Computed values

We ran PBEsol on tetragonal In2Pt2CdAl (P-4m2) (lattice fixed to that of MgCdPt2In2) and found that its calculated bandgap energy is 0.00 eV.

When orthorhombic AgLuSrSe3 (Cmcm) is calculated with LDA, the ΔE_f is -1.49 eV atom⁻¹.

We ran HSE06 on cubic RhNbGe (F-43m) and found that its m_e* is 0.24 m₀.

When orthorhombic In3Zn3Co3Zr2Hf (Imm2) (+1.5% equibiaxial strain in (001)) is calculated with r2SCAN (remark: without LO-TO splitting), the highest phonon wavenumber at q = 0 (without LO–TO splitting) is 233 cm-1.

When monoclinic Fe2MnCrZr2 (C2/m) is calculated with PBEsol, the bulk modulus B_0 is 179 GPa.

When tetragonal SnCuAs2 (I-42d) is calculated with revTPSS (remark: doubtful: it includes the strain energy of another functional's geometry), the ΔE_f is 0.07 eV atom⁻¹.

When trigonal Al3CuNiPt (P3m1) (under uniaxial strain of -1.2% in the [1-100] direction) is calculated with r2SCAN+rVV10, the volume is 12.9 Å³/atom.

We ran WC on 2H-SiC (P63mc) (+1.6% biaxial strain in the (11-20) plane) and found that its calculated E_g^dir is 3.821 eV. When unstrained SiC (3C, F-43m) is measured, the smallest direct gap is 6.0 eV (298 K).

We ran PBEsol on tetragonal GaZn2Au (P4/mmm) (remark: without LO-TO splitting) and found that its highest phonon wavenumber at q = 0 (without LO–TO splitting) is 218 cm-1.

We ran HSE06 on tetragonal Al2Co3Ta (P4/mmm) and found that its volume is 12.0 Å³/atom.

We ran rev-vdW-DF2 on trigonal WZrSSe3 (P3m1) and found that its calculated bandgap energy is 0.00 eV.

We ran PET-OMat-S (machine-learned potential) on triclinic Pb3SiGe8 (P1) and found that its Hill shear modulus is 26.46 GPa, its Hill-averaged Young's modulus is 66.88 GPa, its Γ-point frequency of the computational cell's topmost phonon branch is 330.6 cm-1, its ΔE_mix vs. Imm2 PbGe2 and Imm2 SiGe2 is 20.76 meV per atom, its VRH Poisson's ratio is 0.264 and its aggregate compressional wave velocity V_P is 3.679 km s⁻¹.

When orthorhombic HfCdCu2Se2Te2 (Fmm2) is calculated with MACE-MPA-0 (machine-learned potential), the ΔE_f is -0.45 eV atom⁻¹.

We ran optPBE-vdW on tetragonal B2NAs (P-4m2) (under uniaxial strain of +0.8% in the [001] direction) and found that its volume is 9.9 Å³/atom.

We ran PBEsol on cubic LiCsSeO4 (F-43m) and found that its m_e* is 0.68 m₀.

When tetragonal CuLaOSe (P4/nmm) (lattice fixed to that of LaCuOTe) is calculated with DD-RSH-CAM+SOC, the calculated bandgap energy is 2.62 eV. Experiment gives unstrained CuLaOSe (ZrCuSiAs type, P4/nmm) a band gap of 2.8 eV.

When Mg3ZnS2Se2 (C2) is calculated with SG4, the average high-frequency dielectric constant is 4.945 and the static refractive index n(0) averaged over directions is 2.224.

When tetragonal NbSbO5 (P4/n) is calculated with PET-OMat-S (machine-learned potential), the lowest optical-branch frequency at the BZ center (negative for an imaginary mode) is 72.10 cm-1, the average lattice thermal conductivity at 300 K is 3.922 W/mK, the 300 K lattice thermal conductivity (LTC) transverse to the c axis is 4.156 W/mK, the lattice thermal conductivity κ_L along c at 300 K is 3.454 W/mK and the Tr(κ_L)/3 at 300 K with zero isotopic mass variance is 3.927 W/mK.

We ran HSE06 on tetragonal GaInZnS4 (I-4) and found that its D_calc is 3.948 g cm⁻³, its avg. NN distance r_NN is 2.329 angstrom, its unit-cell parameter a is 5.354 angstrom, its unit-cell parameter c is 11.10 angstrom and its S–neighbour distance averaged over the 3 closest atoms is 2.376 angstrom. As measured, it has a = 5.3, c = 10.5 Å (defect chalcopyrite).

We ran PBEsol on TaTi3Si4 (Pmm2) and found that its lowest optical-branch frequency at the BZ center (negative for an imaginary mode) is 104.5 cm-1.

When orthorhombic AgCuY (Cmcm) is calculated with PBEsol, the volume is 19.0 Å³/atom.

We ran MACE-MPA-0 (machine-learned potential) on CaFeO2 (P4/mmm) (on the lattice of CaCuO2) (remark: without LO-TO splitting) and found that its highest phonon wavenumber at q = 0 (without LO–TO splitting) is 528 cm-1.

We ran PBEsol on tetragonal La2Y2O (P4/mmm) and found that its product of resistivity and electron mean free path along the c direction is 14.79 10⁻¹⁶ Ω m².

We ran LDA on NaCsSeO4 (I-4) (remark: doubtful: it includes the strain energy of another functional's geometry) and found that its ΔE_f is -1.54 eV atom⁻¹.

When tetragonal GaInRbCsO4 (I-4) (at a pressure of 3 GPa) is calculated with PET-MAD-S 1.6 (machine-learned potential), the volume is 17.8 Å³/atom.

We ran SevenNet-0 (machine-learned potential) on orthorhombic Al3Rh (Cmcm) (remark: without LO-TO splitting) and found that its highest phonon wavenumber at q = 0 (without LO–TO splitting) is 347 cm-1.

When AgCdSn (I4mm) is calculated with BEEF-vdW, the DOS near E_F (about ±0.2 eV) is 0.393 states/eV per atom.

We ran HSE06 on BeZnSi2Sb4 (I-4) and found that its m_e* is 0.35 m₀.

When ZrPd (Cmcm) is calculated with vdW-DF2, the volume is 20.6 Å³/atom.

When α-As2Te3 (-4.5% [001] uniaxial strain, lateral dimensions fixed) is calculated with LDA, the strain-induced change in total energy is 11.84 meV per atom and the σ (uniaxial, tension positive) is -3.050 GPa.

When tetragonal Pt2YCa (P4/mmm) is calculated with PET-MAD-S 1.6 (machine-learned potential), the C44 is 33.30 GPa, the VRH Poisson's ratio is 0.293, the aggregate compressional wave velocity V_P is 3.437 km s⁻¹, the shear sound speed (polycrystalline) is 1.860 km s⁻¹ and the elastic Debye temperature θ_D is 223.1 K.

We ran r2SCAN on monoclinic PdKCsICl3 (Pm) and found that its ΔE_f is -1.54 eV atom⁻¹.